- Cu$_{4}$MnSe$_{4}$ (P$\bar{4}$3m): r²SCAN mass density 5.94 g/cm³, formation energy with respect to competing phases 23 meV per atom, cohesive energy 3.55 eV atom⁻¹, N(E$_{F}$) 0.38 per eV per atom
- K$_{3}$AgO (Pm$\bar{3}$m): r²SCAN+rVV10 mass density 2.77 g/cm³, formation energy with respect to competing phases 94 meV per atom, cohesive energy 2.39 eV atom⁻¹